Calculations on NaFe₇Co₁₆Sn₇P (F-43m) with r2SCAN meta-GGA yield a magnetic moment of 1.31 Bohr magnetons per atom. Calculations on Y₃Pa₃Hf₂O₁₆ (C222) with r2SCAN meta-GGA yield a magnetic moment of 0.00 Bohr magnetons per atom. Calculations on Na₂SbOF₅ (Pca2₁) with r2SCAN+rVV10 yield a V/N of 13.6 Å^3/atom. With r2SCAN+rVV10, we obtain for Mo3Sb5Te2 (I4/mmm) a formation energy from the elements of -0.16 eV per atom. With r2SCAN meta-GGA, we obtain for the (102) face of AlHfTaN₄ (P2₁/c) a surface energy γ of 1.75 J/m². Calculations on GeMoO₂(PO₄) (P2₁/c) with r2SCAN+U+rVV10 yield an elastic shear modulus of 50 GPa and a Young's modulus of elasticity of 126 GPa. With r2SCAN meta-GGA, we obtain for the (10-1) face of lithium stannate (Li₂SnO₃) (C2/m) a surface energy γ of 0.95 J/m². Calculations on RbCa₂Au₄ (Immm) with r2SCAN meta-GGA yield a V/N of 26.6 Å^3/atom. Calculations on Zn₂Be₄SeS₅ (Cm) (start: r²SCAN) with GW (G0W0 from r2SCAN) yield a computed energy gap of 4.40 eV. With HSE06 hybrid DFT, we obtain for Mg2SiSe4 (I-4) a computed smallest valence-to-conduction band separation at the same k-point of 3.36 eV and a computed band gap including spin-orbit coupling of 3.22 eV. Calculations on Nb5Si2S4 (I4/mcm) with r2SCAN meta-GGA yield a calculated density of 4.94 g cm⁻³, a formation energy with respect to competing phases of 311 meV per atom, a cohesive energy (E_coh) of 5.62 eV per atom and a DOS at the Fermi level of 0.27 per eV per atom. Calculations on ZrRhSb (Pnma) (compare: structure) with DFT-LDA yield a computed LDA band gap of 0.00 eV. With r2SCAN+U+rVV10, we obtain for the (010) face of PdV₂O₆ (P-1) a surface energy γ of 0.31 J/m². With r2SCAN meta-GGA, we obtain for Ce₂Co₃Ga (P6₃/mmc) a calculated density of 9.25 g cm⁻³, a formation energy with respect to competing phases of 142 meV per atom, a cohesive energy (E_coh) of 4.35 eV per atom and a DOS at the Fermi level of 1.22 per eV per atom. With r2SCAN meta-GGA, we obtain for the (001) surface of PdAuBi3 (Pm) (slab: large) a H adsorption energy (r2SCAN) of 0.27 eV, a ΔE_CO* (r2SCAN) of -0.67 eV and a r2SCAN adsorption energy of H relative to that of CO of 0.94 eV. With r2SCAN meta-GGA, we obtain for Cu₈As₁₅TeO₄₈ (C2) a V/N of 10.1 Å^3/atom. With r2SCAN+rVV10, we obtain for C₂O₅F₂ (P4₁2₁2) a calculated density of 2.23 g cm⁻³, a formation energy with respect to competing phases of 286 meV per atom and a cohesive energy (E_coh) of 4.48 eV per atom. Calculations on CrPt₄Ga₂ (Ibam) with r2SCAN meta-GGA yield a V/N of 15.2 Å^3/atom. Calculations on KCa7GaSn6Te7O42 (P3) with r2SCAN+rVV10 yield a bulk modulus B of 108 GPa. With DFT (PBEsol), we obtain for the (10-3) face of BaLaPd₄GeSi₃ (P2₁/m) a surface energy γ of 1.08 J/m². Calculations on tin(II) chloride (SnCl₂) (P-3m1) with HSE06+D3 yield a computed energy gap of 2.76 eV. In the lab, SnCl2 (Pnma) shows a band gap of 3.9 eV. Calculations on In₄AsP₃ (I-42m) with r2SCAN meta-GGA yield an ε_elec from r2SCAN of 10.25. Calculations on Rh₅IrSe₈ (P2/m) with r2SCAN meta-GGA yield a formation energy from the elements of -0.40 eV per atom. With r2SCAN meta-GGA, we obtain for BaLaGa₃O₇ (Cmm2) a calculated density of 5.49 g cm⁻³, a formation energy with respect to competing phases of -7 meV per atom and a cohesive energy (E_coh) of 5.54 eV per atom.